When the etch step CHF3(g) → CF2 (near the surface, with no covalent bond to it) + F (on 1 Al) + H (on 1 N) (CHF3 breaking its C-F bond) on clean AlN(10-10) surface (simulation box with 0.93 nm² in-plane area) is calculated with r2SCAN+rVV10, the scissile F–C bond length in the transition structure is 1.74 angstrom and the lower limit for the imaginary reaction-coordinate frequency of the activated complex is 870 1/cm.
We ran r2SCAN+rVV10 on the etch step CHF3(g) → CHF2 (on 1 O) + F (on 1 Ga) (CHF3 breaking its C-F bond) on bare a-InGaZnO4 (periodic surface cell, 1.16 nm² in area) (remark: one patch of a glass that a learned potential made) and found that its r(F-C) at the TS, bond broken is 2.23 angstrom and its lower bound on the barrier's imaginary frequency along the reaction coordinate at the transition state is 379 1/cm.
We ran r2SCAN+rVV10 on the etch step CHF3(g) → CHF2 (on 3 Mo) + F (on 3 Mo) (CHF3 breaking its C-F bond) on Mo(110) at zero adsorbate coverage (periodic surface cell, 1.12 nm² in area) and found that its r(F-C) at the TS, bond broken is 1.93 angstrom and its lower bound on the barrier's imaginary frequency along the reaction coordinate at the transition state is 484 1/cm.
When the etch step CH3F(g) → CH3 (on 1 O) + F (on 1 Ti) (CH3F breaking its C-F bond) on bare rutile TiO2(110) (1.15 nm² cell) is calculated with r2SCAN+rVV10 (remark: sensitive to the slab's thickness), the r(F-C) at the TS, bond broken is 1.98 angstrom and the lower bound on the barrier's imaginary frequency along the reaction coordinate at the transition state is 630 1/cm.